Calculated properties

Compound; Symmetry; System; experiment; Theory; Remark; Result
ZnN6; P21/c; +0.5% biaxial strain in the (100) plane; -; r2SCAN+D3(BJ); -; longest distance from Zn to its first shell of neighbours 2.033 Å
BaSeSO6; R3, no. 146; +1.6% biaxial strain parallel to (0001), zero out-of-plane strain; -; HSE06+D3; doubtful: a control may not isolate what it is meant to, or may not be quite as described; lowest optical phonon at the zone centre (negative if imaginary) 33.51 cm⁻¹
KNaMg2Bi2; P4mm, no. 99; -; -; AM05; -; volume 31.3 Å³ per atom
LiCaBi; P63mc, no. 186; -; -; r²SCAN; -; electron effective mass 0.16 electron masses
LiNbO3-type ZnTiO3; -; under biaxial strain of +1.5% in the (0001) plane; unstrained ZnTiO3 (R-3): band gap 3.1 eV; HSE; -; calculated band gap 4.55 eV
Sn4GeTe5; I4, no. 79; -; -; GGA-PBEsol; -; calculated smallest direct gap 0.288 eV
Al4NPAs2; P-4m2, no. 115; -; -; GGA-PBEsol; doubtful; electron effective mass 0.26 electron masses
Hg3GeO4; P1; -; -; rVV10; doubtful; lattice constant b 5.611 Å
SnGeSi4; Cm, no. 8; -; -; DFT-LDA; -; volume 21.8 Å³ per atom
Sc3ZnC; Pm-3m, no. 221; -; -; HSEsol; -; calculated band gap 0.00 eV
Cu3Te2; P4mm; -; -; SCAN; -; volume 19.1 Å³ per atom
BaSrWMoO8; I-4, no. 82; -; -; HSE; -; "density 5.514 g/cm³; mean distance to the nearest neighbour 1.921 Å; lattice constant a 5.539 Å; lattice constant c 12.42 Å; mean distance from Ba to its 8 nearest neighbours 2.736 Å; mean distance from Sr to its 8 nearest neighbours 2.670 Å"
Mg2NiAu; Fm-3m, no. 225; -; -; EAM (force field); -; "elastic constant C11 74.91 GPa; elastic constant C12 95.94 GPa; elastic constant C44 56.55 GPa"
MgHg2ZnTe2S2; Fmm2, no. 42; -; -; DFT-LDA; -; formation energy -0.50 eV per atom
Mg2Sc2Cd3Zn; P-4m2, no. 115; -; -; GGA-PBEsol; -; phonon-limited resistivity at 300 K 12.3 μΩ cm
CuInSn; R-3m, no. 166; -; -; PET-MAD-S 1.6 (machine-learned potential); -; lowest optical phonon at the zone centre (negative if imaginary) 55.53 cm⁻¹